Computed values

With r2SCAN+rVV10, we obtain for Ta(110) in contact with Sr-terminated SrHfO₃(010) a metal–substrate distance of 2.46 Å.

With r2SCAN+rVV10 with HSE06 band edges, we obtain for Pnma Cr3C(001) on P21/c HfO2(10-1) (remark: this method failed a lab check: a barrier's change between two metals on one substrate) a Schottky barrier to the conduction band of 1.62 eV and a Schottky barrier to the valence band of 4.05 eV.

Calculations on R-3c InF3(0001) on Fm-3m CaF2(111) with r2SCAN+rVV10 yield a work of separation per unit area of 0.593 J m⁻², a shortest interatomic distance across the interface of 2.03 Å and a dipole potential step across the interface of 0.638 eV.

With a dielectric-dependent hybrid + spin-orbit coupling, we obtain for a β-Al₀.₅In₀.₂₅Ga₁.₂₅O₃/β-Al₁.₅Ga₀.₅O₃ heterostructure, strained to β-Al₁.₅In₀.₂₅Ga₀.₂₅O₃ (001) (remark: this method failed a lab check: barrier for holes) a barrier height for holes going from β-Al₀.₅In₀.₂₅Ga₁.₂₅O₃ to β-Al₁.₅Ga₀.₅O₃ of 0.370 eV.

Calculations on Pm-3m ScF3(110) on Aem2 Bi2TeO5(100) with r2SCAN+rVV10 yield a work of separation per unit area of 0.998 J m⁻², a shortest interatomic distance across the interface of 2.15 Å and a dipole potential step across the interface of 2.90 eV.

Calculations on an In₀.₅₆₂₅Al₀.₁₈₇₅Ga₀.₂₅As/In₀.₃₁₂₅Al₀.₆₈₇₅As₀.₉₃₇₅Sb₀.₀₆₂₅ heterostructure, strained to InP (001) with HSE06 + spin-orbit coupling yield a barrier height for electrons going from In₀.₅₆₂₅Al₀.₁₈₇₅Ga₀.₂₅As to In₀.₃₁₂₅Al₀.₆₈₇₅As₀.₉₃₇₅Sb₀.₀₆₂₅ of 0.569 eV, a barrier height for holes going from In₀.₅₆₂₅Al₀.₁₈₇₅Ga₀.₂₅As to In₀.₃₁₂₅Al₀.₆₈₇₅As₀.₉₃₇₅Sb₀.₀₆₂₅ of 0.133 eV, a computed E_g(In₀.₅₆₂₅Al₀.₁₈₇₅Ga₀.₂₅As) of 0.882 eV and a computed E_g(In₀.₃₁₂₅Al₀.₆₈₇₅As₀.₉₃₇₅Sb₀.₀₆₂₅) of 1.58 eV.

Calculations on Co on an a-HfO₂ substrate with r2SCAN with HSE06 band edges (remark: a learned potential made the glass; doubtful) yield a Schottky barrier to the valence band of 3.58 eV.

Calculations on hexagonal BeO(10-10) on tetragonal Si₃Ge(210) [diamond structure (310)] with r2SCAN+rVV10 with HSE06 band edges yield a barrier height for holes going from BeO to Si₃Ge of -3.77 eV and a barrier height for electrons going from Si₃Ge to BeO of 5.00 eV.